DFT results

crystal; symmetry; system; theory; remark; result
molybdenum tungsten silicide Mo5WSi2; P-4m2; -; PBEsol; -; E_form -0.33 eV per atom
indium manganese fluoride InMnF3; C2/m; (100) surface plane, 16.2 Å film; PBEsol; not the ground state; electron affinity 2.99 eV
barium aluminum tantalum oxide Ba2AlTaO6; Fm-3m; tantalum-site iridium, 1 in 4; PBEsol; -; net spin magnetic moment per cell 2 Bohr magnetons
HfNbMnCo; F-43m; (110) surface, 6.5 Å film; HSE06; doubtful: it includes the strain energy of another functional's geometry; surface formation energy 1.85 J/m2
MnB2GeO6; R-3; -; r²SCAN+rVV10; -; maximum local spin moment 4.454 Bohr magnetons
La2ScTe2S2; I4/mmm; (100) surface plane, 9.5 Å film; HSE06; -; work function φ 3.06 eV
PdAl3; Pnma; neutral Pd vacancy, 32-atom cell, Pd-rich; PBEsol; -; formation energy 2.66 eV
lanthanum platinum germanide La3Pt3Ge; P-1; neutral germanium monovacancy, 28-atom cell; r²SCAN+rVV10; -; electronic density of states near the Fermi level (within about 0.4 eV) 0.685 states/eV per atom
hafnium germanide Hf2Ge; I4/mcm; hafnium-site zirconium, 1 in 16; HSE03; -; electronic density of states near the Fermi level (within about 0.4 eV) 0.336 states/eV per atom
TaMoRuCo5; Amm2; -; MACE-MPA-0 (machine-learned potential); -; E_form -0.11 eV per atom
CaPd2Ag4 intermetallic; I4/mmm; -; HSE06; -; electronic density of states near the Fermi level (within about 0.4 eV) 0.254 states/eV per atom
ytterbium cadmium germanide YbCdGe; P31m; -; PBEsol; doubtful: two programs disagree under PBEsol; electronic density of states near the Fermi level (within about 0.4 eV) 3.271 states/eV per atom
CaTl3 intermetallic; Pm-3m; (311) surface plane, 5.7 Å film; r2SCAN; doubtful: the cells may differ in a second way, such as a distortion that only some of them made, so their differences needn't come from the stated change; surface formation energy 0.46 J/m2
PtNi2CuAl4 intermetallic; P4mm; -; vdW-DF; doubtful: it includes the strain energy of another functional's geometry; E_form -0.56 eV per atom
tantalum molybdenum sulfide TaMoS4; Pmma; two-dimensional crystal, 2 layers; vdW-DF3-opt2; -; work function φ 6.22 eV
RbIrPoO6; P312; -; mBEEF; doubtful: it includes the strain energy of another functional's geometry; E_form -1.06 eV per atom
WSiGe; Amm2; -; PBEsol; doubtful: the cell and its end members may not have kept one structure; WSi2–WGe2 mixing energy (Cmcm endmembers as reference) 26.71 meV atom⁻¹
Ga5P2As2Sb; Cm; -; r2SCAN; -; orientationally averaged effective hole mass (harmonic average) 0.152 mₑ
YRuPO; P4/nmm; neutral antisite ruthenium on the yttrium sublattice, 32-atom cell, from the pure elements; MACE-MPA-0 (machine-learned potential); -; formation energy 8.15 eV
Ba2CdAsBi; Cmc2_1; -; r2SCAN; -; "unit-cell edge length a 4.795 Å; b lattice parameter 17.77 Å; c-axis lattice parameter 8.547 Å"
Ca4MnCoTa2O12; P-1; -; r2SCAN; -; net spin moment 0.31 μ_B/atom
magnesium tantalum titanium nitride Mg4Ta3TiN8; R-3m; neutral magnesium monovacancy (site 1 of 2), 32-atom cell, from the pure elements; PET-MAD-S 1.6 (machine-learned potential); -; formation energy 1.86 eV
VSn2Se6; P-31m; -; PET-OMat-S (machine-learned potential); doubtful: it includes the strain energy of another functional's geometry; E_form -0.40 eV per atom
MgPt5Pd2 intermetallic; C2/m; palladium-site indium, 1 in 8; SCAN+rVV10; doubtful: it includes the strain energy of another functional's geometry; substitution energy E_sub -1.24 eV